Calculated properties

rev-vdW-DF2 on r²SCAN+rVV10 geometries predicts that one O atom on free-standing monolayer h-BN with a single B vacancy whose 3 rim atoms are replaced by O (remark: r2SCAN+rVV10 missed the one such barrier measured; bonds of the sheet break open; changing places with one of the sheet's atoms may be far easier; partly strain, at r2SCAN+rVV10's lattice constant) has a penetration barrier through the sheet from the landing site of 1.06 eV, an E(TS) − E(sheet) − E(free atom) for passage through the sheet of -1.03 eV, an energy relative to ½ O₂ at the transition state for passing through of 2.04 eV and an energy at the transition state for passing through, with respect to adsorption on the pristine sheet of 0.91 eV.
HSE06+rVV10 on r²SCAN+rVV10 geometries predicts that Cs adatom on free-standing 1H-MoTe₂ monolayer with a Mo monovacancy (remark: not checked against measurements; assumes that the spin changes freely) has a penetration barrier through the sheet from the landing site of 3.52 eV.
HSE06+rVV10 on r²SCAN+rVV10 geometries predicts that one Cr atom on free-standing monolayer 1H-MoSe2 with two neighbouring empty Se columns (remark: not checked against measurements; assumes that the spin changes freely; leaving the opening costs more) has a penetration barrier through the sheet from the landing site of 0.36 eV and a through-sheet diffusion barrier from the deepest site of 0.37 eV.
rev-vdW-DF2 on r²SCAN+rVV10 geometries predicts that single Ga atom on unsupported 1H-phase MoTe₂ monolayer with one substitutional O at an upper-face Te site (remark: not checked against measurements) has a ΔE‡ for downward passage through the sheet, relative to the landing site on the upper face of 2.73 eV and a through-sheet diffusion barrier from below, starting at the landing site of 2.14 eV.
r²SCAN+rVV10 predicts that a lone manganese (Mn) atom on free-standing pristine monolayer 1H-WSe₂, lattice stretched 6% in both in-plane directions (remark: not checked against measurements; a trap on the path costs more to leave; assumes that the spin changes freely) has a penetration barrier through the sheet from the landing site of 0.49 eV.
HSE06+rVV10 on r²SCAN+rVV10 geometries gives one Zr atom on a substrate-free 1T-HfSe₂ single layer with an isolated Se vacancy in the upper atomic plane of Se (remark: not checked against measurements; may not be converged; a trap on the path costs more to leave; from below, a trap on the path costs more to leave; assumes that the spin changes freely) a ΔE‡ for downward passage through the sheet, relative to the landing site on the upper face of 1.92 eV and a through-sheet diffusion barrier from below, starting at the landing site of 2.10 eV.
RPBE on r²SCAN+rVV10 geometries gives one Ga atom on a free-standing h-BN sheet, one layer thick, with a 21.8° grain boundary built from 5-7 dislocation cores with N-N bonds (remark: not checked against measurements) a ΔE‡ for downward passage through the sheet, relative to the landing site on the upper face of 2.50 eV and a through-sheet diffusion barrier from below, starting at the landing site of 2.50 eV.
r²SCAN+rVV10 gives single Mg atom on freestanding 1H-WSe₂ monolayer with two adjacent Se vacancies in the top Se layer (remark: not checked against measurements; assumes that the spin changes freely) a ΔE‡ for downward passage through the sheet, relative to the landing site on the upper face of 3.58 eV and a through-sheet diffusion barrier from below, starting at the landing site of 2.50 eV.
HSE06+rVV10 on r²SCAN+rVV10 geometries gives one Pb atom on free-standing pristine monolayer 1T-PtS2 (remark: not checked against measurements) a penetration barrier through the sheet from the landing site of 3.65 eV.
RPBE on r²SCAN+rVV10 geometries gives one Ga adatom on free-standing monolayer 1T-PtSe₂ with one Pt vacancy (remark: not checked against measurements; a trap on the path costs more to leave; from below, a trap on the path costs more to leave; leaving the opening costs more) a ΔE‡ for downward passage through the sheet, relative to the landing site on the upper face of 0.01 eV and a through-sheet diffusion barrier from below, starting at the landing site of 0.93 eV.
r²SCAN+rVV10 gives one chlorine atom on suspended monolayer 1H-WS₂ with a single top-side sulfur vacancy (remark: r2SCAN+rVV10 missed the one such barrier measured; bonds of the sheet break open; the atom probably desorbs more easily than it passes) a ΔE‡ for passage from above, landing-site reference of 7.91 eV and a barrier for passage through the layer for an atom arriving from below, measured from where it lands of 5.93 eV.
HSE06-D3(BJ) on r²SCAN+rVV10 geometries gives one Se atom on free-standing graphene with a divacancy rebuilt as three pentagons and three heptagons (remark: r2SCAN+rVV10 missed the one such barrier measured; bonds of the sheet break open; the atom probably desorbs more easily than it passes; partly strain, at r2SCAN+rVV10's lattice constant) a penetration barrier through the sheet from the landing site of 4.56 eV.
rev-vdW-DF2 on r²SCAN+rVV10 geometries predicts that one Sc atom on free-standing pristine monolayer GaSe (remark: not checked against measurements; a trap on the path costs more to leave) has a penetration barrier through the sheet from the landing site of 0.90 eV.
r²SCAN+rVV10 predicts that one Zr atom on free-standing monolayer 1T-TiS2 with one S vacancy in the upper face (remark: not checked against measurements; the atom pulls one of the sheet's from its place; a trap on the path costs more to leave; from below, a trap on the path costs more to leave; assumes that the spin changes freely) has a ΔE‡ for downward passage through the sheet, relative to the landing site on the upper face of 0.98 eV and a through-sheet diffusion barrier from below, starting at the landing site of 0.93 eV.
r²SCAN+rVV10 gives one H atom on free-standing monolayer h-BN with a six-atom hole (one ring) whose 6 rim atoms each carry one H (remark: r2SCAN+rVV10 missed the one such barrier measured; a lower path may be missing; changing places with one of the sheet's atoms may be far easier; changing places with one of the sheet's atoms is probably far easier) a penetration barrier through the sheet from the landing site of 0.53 eV, an E(TS) − E(sheet) − E(free atom) for passage through the sheet of 0.05 eV, an energy relative to ½ H₂ at the transition state for passing through of 2.38 eV and an energy at the transition state for passing through, with respect to adsorption on the pristine sheet of 0.12 eV.
RPBE-D3(0) on r²SCAN+rVV10 geometries predicts that one N atom on free-standing graphene with a 21.8° tilt boundary of pentagons and heptagons (remark: r2SCAN+rVV10 missed the one such barrier measured; bonds of the sheet break open; only between two bound sites, not for getting free; leaving the opening costs more; partly strain, at r2SCAN+rVV10's lattice constant) has a penetration barrier through the sheet from the landing site of 1.20 eV.
rev-vdW-DF2 on r²SCAN+rVV10 geometries gives one Sr atom on free-standing monolayer 1T-PtSe2 with one Se vacancy in the upper face (remark: not checked against measurements) a ΔE‡ for downward passage through the sheet, relative to the landing site on the upper face of 2.35 eV and a through-sheet diffusion barrier from below, starting at the landing site of 1.80 eV.
RPBE on r²SCAN+rVV10 geometries gives one Ni adatom on free-standing monolayer h-BN with a four-atom hole (one N and its three neighbours) whose 6 rim atoms each carry one H (remark: not checked against measurements; assumes that the spin changes freely) a penetration barrier through the sheet from the landing site of 0.04 eV.
rev-vdW-DF2 on r²SCAN+rVV10 geometries gives one Cl atom on free-standing graphene with a divacancy whose 4 rim atoms each carry one H (remark: r2SCAN+rVV10 missed the one such barrier measured; the atom probably desorbs more easily than it passes; partly strain, at r2SCAN+rVV10's lattice constant) a penetration barrier through the sheet from the landing site of 3.61 eV.
rev-vdW-DF2 on r²SCAN+rVV10 geometries gives lone calcium adatom on suspended monolayer 1H-WS₂ with one W vacancy and its entire first S coordination shell of six atoms also vacant (remark: not checked against measurements; the empty opening is metastable; leaving the opening costs more) a penetration barrier through the sheet from the landing site of 0.59 eV.
RPBE on r²SCAN+rVV10 geometries gives Ti adatom on a free-standing 1H-MoTe₂ monolayer containing a single top-layer Te vacancy (remark: not checked against measurements; from below, a trap on the path costs more to leave; leaving the opening costs more) a ΔE‡ for downward passage through the sheet, relative to the landing site on the upper face of 3.67 eV and a through-sheet diffusion barrier from below, starting at the landing site of 0.33 eV.
HSE06+rVV10 on r²SCAN+rVV10 geometries predicts that one Cd adatom on free-standing monolayer 1T-PtSe₂ with one Pt vacancy (remark: not checked against measurements; may not be converged; a trap on the path costs more to leave; from below, a trap on the path costs more to leave; leaving the opening costs more) has a through-sheet diffusion barrier from below, starting at the landing site of 0.99 eV.
HSE06+rVV10 on r²SCAN+rVV10 geometries gives one Ca atom on free-standing monolayer 1T-PtSe2 with one Pt vacancy (remark: not checked against measurements; the atom pulls one of the sheet's from its place; leaving the opening costs more) a ΔE‡ for downward passage through the sheet, relative to the landing site on the upper face of 1.75 eV and a through-sheet diffusion barrier from below, starting at the landing site of 1.57 eV.
HSE06+rVV10 on r²SCAN+rVV10 geometries gives single Cd atom on freestanding 1H-MoSe₂ monolayer with an Se divacancy formed by removing the top and bottom Se atoms of one column (remark: not checked against measurements; assumes that the spin changes freely) a penetration barrier through the sheet from the landing site of 1.35 eV.
r²SCAN+rVV10 predicts that a lone Sr atom on free-standing graphene with a N–O alternately co-doped double vacancy (4 rim atoms substituted) (remark: not checked against measurements; leaving the opening costs more) has a penetration barrier through the sheet from the landing site of 1.94 eV.
rev-vdW-DF2 on r²SCAN+rVV10 geometries gives one Se atom on free-standing monolayer 1H-WS2 with two S vacancies, one in each face and as close as they can be (remark: r2SCAN+rVV10 missed the one such barrier measured; bonds of the sheet break open; assumes that the spin changes freely; partly strain, at r2SCAN+rVV10's lattice constant) a penetration barrier through the sheet from the landing site of 4.52 eV.
rev-vdW-DF2 on r²SCAN+rVV10 geometries gives single Re atom on unsupported 1H-phase MoTe₂ monolayer with one substitutional O at an upper-face Te site (remark: not checked against measurements; leaving the opening costs more) a ΔE‡ for downward passage through the sheet, relative to the landing site on the upper face of 1.14 eV and a through-sheet diffusion barrier from below, starting at the landing site of 0.13 eV.
rev-vdW-DF2 on r²SCAN+rVV10 geometries gives isolated Cd atom on substrate-free 1H-WS₂ single layer with two side-by-side through-thickness S divacancies (remark: not checked against measurements) a penetration barrier through the sheet from the landing site of 3.18 eV.
r²SCAN+rVV10 gives single Nb atom on unsupported 1H-phase MoTe₂ monolayer with one substitutional O at an upper-face Te site (remark: not checked against measurements; the top is a crossing of two electronic states; a trap on the path costs more to leave; from below, a trap on the path costs more to leave; assumes that the spin changes freely) a ΔE‡ for downward passage through the sheet, relative to the landing site on the upper face of 1.91 eV and a through-sheet diffusion barrier from below, starting at the landing site of 0.51 eV.
RPBE-D3(0) on r²SCAN+rVV10 geometries predicts that one Cl atom on free-standing monolayer h-BN with a single B vacancy whose 3 rim atoms are replaced by O (remark: r2SCAN+rVV10 missed the one such barrier measured; bonds of the sheet break open; the atom probably desorbs more easily than it passes; partly strain, at r2SCAN+rVV10's lattice constant) has a penetration barrier through the sheet from the landing site of 3.38 eV.
r²SCAN+rVV10 predicts that one H atom on free-standing monolayer 1H-WSe₂ with two Se vacancies, one in each face and as close as they can be (remark: r2SCAN+rVV10 missed the one such barrier measured; only between two bound sites, not for getting free) has a penetration barrier through the sheet from the landing site of 0.50 eV.